{"compound": "LaNiRuGe2 (100) surface", "space_group": "I-4m2, no. 119", "system": "10.2 Å slab", "method": "HSE06 hybrid DFT", "calculated energy gap [eV]": 0.00}
{"compound": "PtSbTe", "space_group": "P213, no. 198", "method": "HSE06 hybrid DFT", "electronic density of states near the Fermi level (within about 0.4 eV) [states/eV per atom]": 0.394}